Computed values

According to r2SCAN, In₈P₃As₅ (#38) (Amm2 order with 54% unlike pairs) has an energy relative to the Amm2 order with 42% unlike pairs of 0.517 meV/atom.